Crystal; Space group; System; Theory; Remark; Specific surface energy [J/m2]
rhombohedral CuGeAsSe; R3m, rhombohedral; (11-20) surface plane, 7.9 Å thick film; vdW-DF2; doubtful: it includes the strain energy of another functional's geometry; 0.44
W3Mo2Ni; Amm2; (010) surface, 9.7 Å film; HISS; doubtful: it includes the strain energy of another functional's geometry; 3.62
tetragonal NbRh5In4; P4/mmm, tetragonal; (101) surface plane, 11.9 Å thick film; DFT-PBEsol; -; 1.94
CoGaGe; F-43m; (110) surface, 7.9 Å film; DFT (LDA); doubtful: it includes the strain energy of another functional's geometry; 1.47
monoclinic Cu2ZnSiO4; C2/m, monoclinic; (010) surface plane, 7.0 Å thick film; DFT-PBEsol; -; 0.87
hexagonal Cd2ZnS3; P63mc, hexagonal; (10-10) surface plane, 10.4 Å thick film; DFT (LDA); doubtful: it includes the strain energy of another functional's geometry; 0.45
cubic IrPtSi; F-43m, cubic; (110) surface plane, 6.0 Å thick film; vdW-DF; doubtful: it includes the strain energy of another functional's geometry; 1.88
rhombohedral In3Al2N2P3; R3m, rhombohedral; (11-20) surface plane, 5.7 Å thick film; DFT-PBEsol; -; 0.91
monoclinic HfNb2MoC4; C2/m, monoclinic; (010) surface plane, 6.3 Å thick film; DFT-HSE06; doubtful: it includes the strain energy of another functional's geometry; 3.14
orthorhombic Zn5STe4; Imm2, orthorhombic; (100) surface plane, 8.4 Å thick film; DFT (LDA); doubtful: it includes the strain energy of another functional's geometry; 0.40
rhombohedral In3GaP2Sb2; R3m, rhombohedral; (11-20) surface plane, 8.6 Å thick film; DFT-HSE06; doubtful: it includes the strain energy of another functional's geometry; 0.48
rhombohedral PbSnSe2; R-3m, rhombohedral; (11-20) surface plane, 6.4 Å thick film; PET-OMat-S (machine-learned potential); -; 0.45
delafossite AgAlO2; R-3m; (10-10) surface, 4.2 Å film; PET-MAD-S 1.6 (machine-learned potential); -; 2.52
tetragonal V8Ru; I4/mmm, tetragonal; (101) surface plane, 8.4 Å thick film; PET-OMat-S (machine-learned potential); -; 2.75
tetragonal Si4CGe3; I-42m, tetragonal; (100) surface plane, 10.5 Å thick film; PET-OMat-S (machine-learned potential); -; 1.28
orthorhombic KGeNO; Pca21, orthorhombic; (100) surface plane, 5.7 Å thick film; GAM; doubtful: it includes the strain energy of another functional's geometry; 0.66
IrZn2Ge; P63/mmc; (0001) surface, 12.3 Å film; DFT-HSE06; doubtful: it includes the strain energy of another functional's geometry; 1.15
tetragonal SrNi2P2; I4/mmm, tetragonal; (100) surface plane, 7.8 Å thick film; HISS; doubtful: it includes the strain energy of another functional's geometry; 0.86
orthorhombic Sc3P2; Pnma, orthorhombic; (010) surface plane, 3.7 Å thick film; r2SCAN+D3(BJ)-ATM; -; 1.80
hexagonal barium iridate; P63mc, hexagonal; (10-10) surface plane, 9.9 Å thick film; DFT-PBEsol; -; 0.48
PtPd2Cu; Cmcm; (001) surface, 7.6 Å film; PET-OMAD-S (machine-learned potential); -; 1.84
monoclinic PbSnS2; C2/m, monoclinic; (010) surface plane, 4.1 Å thick film; PET-OMAD-S (machine-learned potential); -; 0.23
Mg2AgInSe4; Cm; (010) surface, 4.3 Å film; DFT-PBEsol; -; 0.35
orthorhombic Sr2HfTe4; Pbam, orthorhombic; (100) surface plane, 8.2 Å thick film; DFT (LDA); doubtful: it includes the strain energy of another functional's geometry; 0.59
rhombohedral Ba2MgAu6Si; R-3m, rhombohedral; (11-20) surface plane, 10.1 Å thick film; DFT (LDA); doubtful: it includes the strain energy of another functional's geometry; 0.97
Hf5TaFe4; P4/mmm; (101) surface, 9.2 Å film; optB88-vdW; doubtful: it includes the strain energy of another functional's geometry; 2.89
Rb2TeAt6; I4/m; (101) surface, 6.7 Å film; MS1; doubtful: it includes the strain energy of another functional's geometry; 0.05
orthorhombic YbAuIn2; Cmcm, orthorhombic; (001) surface plane, 15.0 Å thick film; MACE-MPA-0 (machine-learned potential); -; 0.81
monoclinic Pd8CuIn2; C2/m, monoclinic; (100) surface plane, 13.3 Å thick film; DFT-r2SCAN; -; 1.43
Nb4O5; P42/nmc; (001) surface, 4.8 Å film; r2SCAN+SOC; doubtful: it includes the strain energy of another functional's geometry; 2.20
monoclinic Bi2AsS2; C2/m, monoclinic; (010) surface plane, 8.1 Å thick film; DFT (LDA); doubtful: it includes the strain energy of another functional's geometry; 0.77
hexagonal Mg3YCu3; P63/m, hexagonal; (0001) surface plane, 8.7 Å thick film; DFT (LDA); doubtful: it includes the strain energy of another functional's geometry; 1.29